Calculated properties

Crystal & Space group & Functional & Result \\
\hline
Ta$_3$Nb$_4$ & I4/mmm, tetragonal & r2SCAN & states at Fermi level with spin-orbit coupling 1.32 per eV per atom; cohesive energy with spin-orbit coupling 6.85 eV/atom \\
La10Au3As8O10 & I4/m & r2SCAN & states at Fermi level with spin-orbit coupling 0.06 per eV per atom \\
SrAuIn$_6$ & P4/mmm, tetragonal & r2SCAN & states at Fermi level with spin-orbit coupling 0.32 per eV per atom \\
Sr$_2$Au$_3$ZnGa$_4$ & P-4m2, tetragonal & r2SCAN & states at Fermi level with spin-orbit coupling 0.40 per eV per atom \\